First-principles data

| Compound | Case | Functional | Remark | Quadrupolar coupling C_Q(²H) [MHz] | EFG asymmetry parameter η |
|---|---|---|---|---|---|
| amorphous indium zinc oxide with an atomic In:Zn ratio of 1:3 | H atom (of a hydroxyl; nearest O at 1.005 and 1.66 Å; its O has Zn at 2.04 Å (which has 4 O), Zn at 2.05 Å (4 O), In at 2.21 Å (6 O)) at interstitial H (charge +1; as a hydroxyl; nearest metals Zn at 2.3 Å, Zn at 2.4 Å, In at 2.7 Å, Zn at 2.9 Å and Zn at 3.2 Å) | LAK on r2SCAN geometries | such values missed their lab check, which had only other elements; a learned potential made the glass; includes a lasting rearrangement of the glass | 0.183 | 0.04 |
| amorphous In-Ga-Zn-O (In:Ga:Zn = 2:1:3) | H atom (neighbours In at 1.86 Å (which has 5 O); nearest O at 2.40 and 2.54 Å) at interstitial H (charge -1; as H on metal; nearest metals In at 1.9 Å, In at 2.5 Å, In at 2.5 Å, Zn at 2.5 Å and Ga at 2.7 Å) | HSE06 on r2SCAN geometries | such values missed their lab check, which had only other elements; a learned potential made the glass; usually not the lowest form at this charge | 0.035 | 0.30 |
| amorphous In-Ga-Zn oxide (In:Ga:Zn = 1:4:1) | H atom (of a hydroxyl; nearest O at 0.981 and 1.97 Å; its O has Ga at 1.93 Å (which has 4 O), Zn at 1.95 Å (4 O)) at an O vacancy holding two H (charge +2; as one H on metal and a hydroxyl; the missing O was bonded to 2 Ga and 1 Zn; nearest metals Ga at 1.9 Å, Ga at 2.2 Å, Zn at 2.6 Å, Ga at 3.0 Å and Ga at 3.6 Å) | r²SCAN | such values missed their lab check, which had only other elements; a learned potential made the glass | 0.248 | 0.06 |
| amorphous gallium zinc oxide with an atomic Ga:Zn ratio of 1:2 | H atom (neighbours Zn at 1.66 Å (which has 3 O), Zn at 1.69 Å (3 O); nearest O at 2.62 and 2.68 Å) at an O vacancy holding two H (charge 0; as two H on metals; the missing O was bonded to 1 Ga and 3 Zn; nearest metals Ga at 1.7 Å, Zn at 2.2 Å, Zn at 2.4 Å, Zn at 2.5 Å and Zn at 3.3 Å) | LAK on r2SCAN geometries | such values missed their lab check, which had only other elements; a learned potential made the glass; includes a lasting rearrangement of the glass | -0.045 | 0.79 |
| amorphous indium zinc oxide with an atomic In:Zn ratio of 1:5 | H atom (neighbours Zn at 1.73 Å (which has 3 O), In at 1.82 Å (4 O), Zn at 2.16 Å (3 O); nearest O at 2.50 and 2.67 Å) at an O vacancy holding one H (charge -1; as H on metal; the missing O was bonded to 1 In and 3 Zn; nearest metals Zn at 1.7 Å, Zn at 1.9 Å, In at 2.1 Å, Zn at 2.6 Å and Zn at 2.9 Å) | LAK on r2SCAN geometries | such values missed their lab check, which had only other elements; a learned potential made the glass; it may ionize in a larger cell; metals trap two of the electrons, and in HSE06 such forms are almost never as stable as charge +1 | -0.043 | 0.82 |
| amorphous indium zinc oxide with an atomic In:Zn ratio of 1:2 | H atom (of a hydroxyl; nearest O at 1.003 and 1.65 Å; its O has Zn at 2.02 Å (which has 4 O), In at 2.15 Å (6 O), In at 2.26 Å (6 O)) at interstitial H (charge +1; as a hydroxyl; nearest metals Zn at 2.2 Å, Zn at 2.5 Å, In at 2.6 Å, In at 2.6 Å and In at 2.8 Å) | LAK on r2SCAN geometries | such values missed their lab check, which had only other elements; a learned potential made the glass | 0.182 | 0.07 |
| amorphous In-Ga oxide (In:Ga = 1:1) | H atom (of a hydroxyl; nearest O at 1.019 and 1.59 Å; its O has In at 2.22 Å (which has 5 O), In at 2.23 Å (5 O), In at 2.23 Å (6 O)) at interstitial H (charge +1; as a hydroxyl; nearest metals Ga at 2.4 Å, In at 2.6 Å, In at 2.6 Å, In at 2.7 Å and In at 2.9 Å) | LAK on r2SCAN geometries | such values missed their lab check, which had only other elements; a learned potential made the glass | 0.145 | 0.02 |
| amorphous indium gallium oxide with an atomic In:Ga ratio of 1:2 | H atom (neighbours In at 1.72 Å (which has 3 O), In at 2.25 Å (5 O); nearest O at 2.40 and 2.46 Å) at interstitial H (charge -1; as H on metal; nearest metals In at 1.7 Å, In at 2.3 Å, Ga at 3.0 Å, In at 3.1 Å and Ga at 3.1 Å) | HSE06 on r2SCAN geometries | such values missed their lab check, which had only other elements; a learned potential made the glass; usually not the lowest form at this charge | 0.062 | 0.28 |
| a-InGaZnO4 (low density, 5.24 g/cc) | H atom (neighbours Zn at 1.73 Å (which has 3 O), In at 1.90 Å (4 O); nearest O at 2.63 and 2.94 Å) at an O vacancy with one H 2.3 Å away (charge +1; as H on metal; the missing O was bonded to 1 In, 1 Ga and 1 Zn; the metals nearest to the vacant site are In at 2.1 Å, Zn at 2.4 Å, Ga at 3.3 Å, In at 3.5 Å and Zn at 3.7 Å) | LAK on r2SCAN geometries | such values missed their lab check, which had only other elements; a learned potential made the glass; includes a lasting rearrangement of the glass | 0.051 | 0.46 |
| amorphous gallium zinc oxide with an atomic Ga:Zn ratio of 2:1 | H atom (of a hydroxyl; nearest O at 0.986 and 1.74 Å; its O has Ga at 2.00 Å (which has 3 O), Zn at 2.07 Å (5 O), Zn at 2.23 Å (4 O)) at interstitial H (charge -1; as a hydroxyl; nearest metals Zn at 2.4 Å, Ga at 2.4 Å, Ga at 2.4 Å, Zn at 2.5 Å and Ga at 2.6 Å) | LAK on r2SCAN geometries | such values missed their lab check, which had only other elements; a learned potential made the glass; metals trap two of the electrons; includes a lasting rearrangement of the glass | 0.223 | 0.10 |
| amorphous In-Ga-Zn-O (In:Ga:Zn = 2:3:1) | H atom (of a hydroxyl; nearest O at 0.967 and 2.56 Å; its O has Zn at 2.01 Å (which has 5 O), Ga at 2.16 Å (5 O), In at 2.31 Å (5 O)) at interstitial H (charge -1; as a hydroxyl; nearest metals Zn at 2.4 Å, In at 2.5 Å, In at 2.5 Å, Ga at 2.7 Å and Ga at 2.7 Å) | LAK on r2SCAN geometries | such values missed their lab check, which had only other elements; a learned potential made the glass; metals trap two of the electrons, and in HSE06 such forms are almost never as stable as charge +1 | 0.290 | 0.02 |
| amorphous In-Ga-Zn oxide (In:Ga:Zn = 2:1:1) | H atom (of a hydroxyl; nearest O at 0.971 and 2.05 Å; its O has Zn at 2.07 Å (which has 4 O), Zn at 2.07 Å (4 O), In at 2.45 Å (4 O)) at interstitial H (charge -1; as a hydroxyl; nearest metals Zn at 2.4 Å, Zn at 2.4 Å, Ga at 2.8 Å, In at 2.9 Å and Ga at 3.0 Å) | LAK on r2SCAN geometries | such values missed their lab check, which had only other elements; a learned potential made the glass; it may ionize in a larger cell; metals trap two of the electrons, and in HSE06 such forms are almost never as stable as charge +1 | 0.279 | 0.04 |
| amorphous In-Ga-Zn oxide (In:Ga:Zn = 4:1:1) | H atom (of a hydroxyl; nearest O at 0.970 and 2.46 Å; its O has Ga at 1.91 Å (which has 4 O), In at 2.28 Å (5 O), In at 2.61 Å (6 O)) at interstitial H (charge -1; as a hydroxyl; nearest metals Ga at 2.4 Å, In at 2.7 Å, In at 2.7 Å, In at 2.9 Å and In at 3.1 Å) | HSE06 on r2SCAN geometries | such values missed their lab check, which had only other elements; a learned potential made the glass; metals trap two of the electrons, and in HSE06 such forms are almost never as stable as charge +1; includes a lasting rearrangement of the glass | 0.294 | 0.05 |
| amorphous Ga-Zn oxide (Ga:Zn = 1:1) | H atom (neighbours Ga at 1.65 Å (which has 3 O), Zn at 2.05 Å (3 O), Zn at 2.11 Å (3 O); nearest O at 2.82 and 2.90 Å) at an O vacancy holding two H (charge +2; as one H on metal and a hydroxyl; the missing O was bonded to 1 Ga and 2 Zn; nearest metals Ga at 1.7 Å, Zn at 2.1 Å, Zn at 2.1 Å, Zn at 2.9 Å and Zn at 3.8 Å) | HSE06 on r2SCAN geometries | such values missed their lab check, which had only other elements; a learned potential made the glass | 0.057 | 0.52 |
| amorphous In-Ga-Zn-O (In:Ga:Zn = 3:2:1) | H atom (neighbours Ga at 1.63 Å (which has 4 O), In at 1.96 Å (5 O); nearest O at 2.53 and 2.58 Å) at an O vacancy holding one H (charge +1; as H on metal; the missing O was bonded to 1 In, 2 Ga and 1 Zn; nearest metals Ga at 1.8 Å, In at 2.0 Å, Ga at 2.6 Å, Zn at 3.1 Å and Ga at 3.2 Å) | LAK on r2SCAN geometries | such values missed their lab check, which had only other elements; a learned potential made the glass | 0.071 | 0.25 |
| amorphous In-Ga-Zn-O (In:Ga:Zn = 1:1:4) | H atom (of a hydroxyl; nearest O at 0.965 and 2.67 Å; its O has Zn at 2.05 Å (which has 4 O), Zn at 2.12 Å (5 O), Zn at 2.13 Å (5 O)) at interstitial H (charge -1; as a hydroxyl; nearest metals Zn at 2.5 Å, Zn at 2.5 Å, In at 2.7 Å, Zn at 2.7 Å and Zn at 2.8 Å) | HSE06 on r2SCAN geometries | such values missed their lab check, which had only other elements; a learned potential made the glass; metals trap two of the electrons, and in HSE06 such forms are almost never as stable as charge +1; includes a lasting rearrangement of the glass | 0.308 | 0.02 |
| amorphous indium zinc oxide with an atomic In:Zn ratio of 5:1 | H atom (neighbours In at 1.85 Å (which has 4 O), In at 2.12 Å (5 O), In at 2.25 Å (5 O); nearest O at 2.56 and 2.58 Å) at an O vacancy holding two H (charge 0; as two H on metals; the missing O was bonded to 3 In; nearest metals In at 2.0 Å, In at 2.1 Å, In at 2.2 Å, In at 3.3 Å and Zn at 3.3 Å) | LAK on r2SCAN geometries | such values missed their lab check, which had only other elements; a learned potential made the glass | 0.054 | 0.38 |